With r2SCAN+rVV10, we obtain for RuO4 adsorbed on a full inhibitor layer of C6H6 (bound by C6H6 → C6H6*; 2.5 per nm²) on clean (0001) surface of ruthenium (surface cell area 1.57 nm²) (remark: not checked against measurements) a molecular adsorption energy (negative if bound) of -2.21 eV. Calculations on tetrakis(ethylmethylamido)hafnium adsorbed on a full inhibitor layer of butylphosphonic acid (bound by BuPO3H2 + OH* → PC4H10O3* + H2O; 3.4 per nm²) on amorphous SiO2 surface with an OH density of 4.1 nm⁻² (surface cell area 1.45 nm²) with optB88-vdW//r2SCAN+rVV10 (remark: not checked against measurements; one patch of a glass that a learned potential made; the slab has a lower form) yield a molecular adsorption energy (negative if bound) of -1.38 eV. With rev-vdW-DF2//r2SCAN+rVV10, we obtain for triethylaluminium adsorbed on clean (110) surface of tungsten (surface cell area 1.13 nm²) (remark: this method missed its lab check on desorption; a lower, reacted state exists) a molecular adsorption energy (negative if bound) of -2.25 eV. Calculations on tricarbonyl(trimethylenemethane)ruthenium adsorbed on a full inhibitor layer of (dimethylamino)trimethylsilane (bound by SiMe3(NMe2) + H* → SiC3H9* + C2H7N; 2.0 per nm²), less one molecule per cell, on β-phase Si3N4(0001) covered by 6.0 OH and 6.0 NH per nm² (surface cell area 1.50 nm²) with r2SCAN+rVV10 (remark: not checked against measurements; the slab has a lower form) yield a molecular adsorption energy (negative if bound) of -0.70 eV. Calculations on MoO2Cl2 adsorbed on a full inhibitor layer of pyridine (bound by pyridine → C5H4N* + ½ H2; 4.5 per nm²), less one molecule per cell, on pristine TiN(100) (surface cell area 1.78 nm²) with r2SCAN+rVV10 (remark: not checked against measurements; the adsorbed precursor is ionized, so this holds only at about one per cell) yield a molecular adsorption energy (negative if bound) of -1.29 eV. Calculations on MoO2Cl2 adsorbed on a full inhibitor layer of 3-hexyne (bound by hexyne + H* → C6H11*; 2.5 per nm²) on amorphous HfO2 surface with an OH density of 6.7 nm⁻² (surface cell area 1.19 nm²) with optB88-vdW//r2SCAN+rVV10 (remark: not checked against measurements; one patch of a glass that a learned potential made) yield a molecular adsorption energy (negative if bound) of -0.51 eV. Calculations on p-toluidine adsorbed on clean (110) surface of molybdenum (surface cell area 1.12 nm²) with RPBE//r2SCAN+rVV10 (remark: not checked against measurements) yield a molecular adsorption energy (negative if bound) of -1.17 eV. Calculations on trichloro(cyclopentadienyl)hafnium adsorbed on amorphous WO3 with 4.1 OH per nm² (a model of tungsten's native oxide) (1.46 nm² cell) with ωB97M-V//r2SCAN+rVV10 (remark: not checked against measurements; one patch of a glass that a learned potential made) yield a molecular adsorption energy (negative if bound) of -1.30 eV. With optB88-vdW//r2SCAN+rVV10, we obtain for tricarbonyl(trimethylenemethane)ruthenium adsorbed on a full inhibitor layer of benzenethiol (bound by PhSH → C6H5S* + ½ H2; 5.4 per nm²) on clean (111) surface of copper (surface cell area 1.48 nm²) (remark: not checked against measurements) a molecular adsorption energy (negative if bound) of -0.55 eV. Calculations on H2 adsorbed on a full inhibitor layer of 3-hexyne (bound by hexyne + H* → C6H11*; 3.0 per nm²) on hydroxylated m-ZrO2(-111) with 4.5 bridging OH/nm² (surface cell area 1.33 nm²) with optB88-vdW//r2SCAN+rVV10 (remark: r2SCAN+rVV10 missed its lab check on layers' densities and losses) yield a molecular adsorption energy (negative if bound) of -0.07 eV. Calculations on WCl5 adsorbed on a full inhibitor layer of acetic acid (bound by AcOH + OH* → C2H3O2* + H2O; 5.4 per nm²), less one molecule per cell, on amorphous Al2O3 with 7.2 OH per nm² (1.11 nm² cell) with r2SCAN+rVV10 (remark: not checked against measurements; one patch of a glass that a learned potential made; the reference layer relaxed to a lower form; the slab has a lower form) yield a molecular adsorption energy (negative if bound) of -1.63 eV.